1. amorphous In-Ga-Zn oxide (In:Ga:Zn = 1:3:6), Ga atom (bonded to 4 O; 3.64 Å from the defect) at interstitial H (charge +1; as a hydroxyl; nearest metals Zn at 2.3 Å, Zn at 2.4 Å, Zn at 2.5 Å, Zn at 2.6 Å and In at 2.8 Å): DFT (r2SCAN) (remark: not checked against measurements; a learned potential made the glass; includes a lasting rearrangement of the glass; without the cell's charged background, about 0.2 eV higher per unit of positive charge; with the core hole its sign may differ) initial-state Ga 1s binding-energy shift (relative to its element's mean in the defect-free film) -0.16 eV, initial-state Ga 1s binding-energy shift (relative to the same atom without the defect) -0.32 eV
2. amorphous Ga-Zn oxide (Ga:Zn = 5:1), Ga atom (bonded to 4 O; 3.23 Å from the defect) at an O vacancy holding one H (charge -1; as H on metal; the missing O was bonded to 2 Ga and 1 Zn; nearest metals Ga at 1.4 Å, Ga at 1.8 Å, Zn at 2.8 Å, Ga at 3.2 Å and Ga at 3.3 Å): DFT (r2SCAN) (remark: not checked against measurements; a learned potential made the glass; metals trap two of the electrons; without the cell's charged background, about 0.2 eV higher per unit of positive charge; with the core hole its sign may differ) initial-state Ga 1s binding-energy shift (relative to its element's mean in the defect-free film) 0.18 eV, initial-state Ga 1s binding-energy shift (relative to the same atom without the defect) 0.05 eV
3. am-Ga2O3, Ga atom (bonded to 4 O; 3.51 Å from the defect) at interstitial H (charge +1; as a hydroxyl; nearest metals Ga at 2.4 Å, Ga at 2.5 Å, Ga at 3.0 Å, Ga at 3.1 Å and Ga at 3.2 Å): DFT (r2SCAN) (remark: not checked against measurements; a learned potential made the glass; without the cell's charged background, about 0.2 eV higher per unit of positive charge; with the core hole its sign may differ) initial-state Ga 1s binding-energy shift (relative to its element's mean in the defect-free film) -0.01 eV, initial-state Ga 1s binding-energy shift (relative to the same atom without the defect) 0.13 eV
4. amorphous oxide of Ga and Zn in the atomic ratio 2:1, Ga atom (bonded to 4 O; 3.26 Å from the defect) at interstitial H (charge +1; as a hydroxyl; nearest metals Ga at 2.5 Å, Zn at 2.6 Å, Ga at 3.2 Å, Zn at 3.3 Å and Ga at 3.3 Å): DFT (r2SCAN) (remark: not checked against measurements; a learned potential made the glass; includes a lasting rearrangement of the glass; without the cell's charged background, about 0.2 eV higher per unit of positive charge; with the core hole its sign may differ) initial-state Ga 1s binding-energy shift (relative to its element's mean in the defect-free film) 0.33 eV, initial-state Ga 1s binding-energy shift (relative to the same atom without the defect) 0.02 eV
5. amorphous oxide of Ga and Zn in the atomic ratio 1:5, Ga atom (bonded to 4 O; 3.07 Å from the defect) at interstitial H (charge -1; as H on metal; nearest metals Zn at 1.7 Å, Zn at 1.8 Å, Zn at 2.9 Å, Zn at 3.0 Å and Ga at 3.1 Å): DFT (r2SCAN) (remark: not checked against measurements; a learned potential made the glass; usually not the lowest form at this charge; without the cell's charged background, about 0.2 eV higher per unit of positive charge; with the core hole its sign may differ) initial-state Ga 1s binding-energy shift (relative to its element's mean in the defect-free film) -0.24 eV, initial-state Ga 1s binding-energy shift (relative to the same atom without the defect) -0.09 eV
6. amorphous oxide of Ga and Zn in the atomic ratio 1:1, Ga atom (bonded to 4 O; 3.91 Å from the defect) at an O vacancy holding one H (charge +1; as H on metal; the missing O was bonded to 2 Ga and 1 Zn; nearest metals Ga at 1.8 Å, Zn at 2.0 Å, Ga at 3.1 Å, Ga at 3.5 Å and Zn at 3.6 Å): DFT (r2SCAN) (remark: not checked against measurements; a learned potential made the glass; without the cell's charged background, about 0.2 eV higher per unit of positive charge; with the core hole its sign may differ) initial-state Ga 1s binding-energy shift (relative to its element's mean in the defect-free film) 0.13 eV, initial-state Ga 1s binding-energy shift (relative to the same atom without the defect) 0.09 eV
7. non-crystalline In–Ga–Zn oxide with [In]:[Ga]:[Zn] = 2:3:1, Ga atom (bonded to 4 O; 3.29 Å from the defect) at interstitial H (charge -1; as H on metal; nearest metals In at 1.7 Å, Zn at 2.7 Å, Zn at 2.9 Å, Ga at 3.3 Å and Ga at 3.8 Å): DFT (r2SCAN) (remark: not checked against measurements; a learned potential made the glass; usually not the lowest form at this charge; includes a lasting rearrangement of the glass; without the cell's charged background, about 0.2 eV higher per unit of positive charge; with the core hole its sign may differ) initial-state Ga 1s binding-energy shift (relative to its element's mean in the defect-free film) 0.09 eV, initial-state Ga 1s binding-energy shift (relative to the same atom without the defect) -0.01 eV
8. amorphous In-Ga-Zn oxide (In:Ga:Zn = 3:2:1), Ga atom (with a share of the trapped electrons; neighbours O at 1.88, 1.90 and 1.94 Å; H at 1.96 Å; nearest metal In at 2.74 Å; 1.61 Å from the defect) at an O vacancy holding one H (charge -1; as H on metal; the missing O was bonded to 2 In and 2 Ga; nearest metals Ga at 1.6 Å, In at 2.1 Å, Ga at 2.2 Å, In at 2.8 Å and Zn at 3.4 Å): DFT (r2SCAN) (remark: not checked against measurements; a learned potential made the glass; it may ionize in a larger cell; metals trap two of the electrons, and in HSE06 such forms are almost never as stable as charge +1; without the cell's charged background, about 0.2 eV higher per unit of positive charge; with the core hole its sign may differ) initial-state Ga 1s binding-energy shift (relative to its element's mean in the defect-free film) 0.18 eV, initial-state Ga 1s binding-energy shift (relative to the same atom without the defect) 0.09 eV